At the the study of a defect in HSE06 (with r2SCAN's lattice and size correction) level, Sn-site Ti (Ti<sub>Sn</sub>) in Cd<sub>2</sub>SnSiP<sub>4</sub> (space group I-4) shows an acceptor transition level of the defect above the valence band maximum (HSE06) of 1.16 eV and a deepest defect level from the nearest band edge (HSE06) of 0.81 eV.